- HfZrO4 in I41/a: GGA-PBE (remark: doubtful: it includes the strain energy of another functional's geometry) total-energy difference E − E_P21 48.94 meV atom⁻¹
- wurtzite SiGe in P63mc: GGA-PBE total-energy difference E − E_P21 19.76 meV atom⁻¹
- KNbCl<sub>6</sub> in #216: MS2 (remark: doubtful: it includes the strain energy of another functional's geometry) total-energy difference E − E_P21 2.46 meV atom⁻¹
- α-quartz SiO2 in P3221: BKS (force field) total-energy difference E − E_P21 -67.91 meV atom⁻¹